{"compound": "a-Ga2O3", "system": "Ga atom (neighbours O at 1.80, 1.82, 1.85 and 1.92 Å; nearest metal Ga at 2.93 Å; 2.25 Å from the defect) at an O vacancy with one H 2.1 Å away (charge 0; as H on metal; the missing O was bonded to 3 Ga; the metals nearest to the vacant site are Ga at 1.1 Å, Ga at 1.8 Å, Ga at 3.0 Å, Ga at 3.5 Å and Ga at 3.7 Å)", "method": "r2SCAN", "remark": "a learned potential made the glass; this form is never the stable one in HSE06", "net s spin on the atom (in its PAW sphere) [electrons]": -0.001, "net p spin on the atom (in its PAW sphere) [electrons]": -0.001, "net d spin on the atom (in its PAW sphere) [electrons]": 0.003}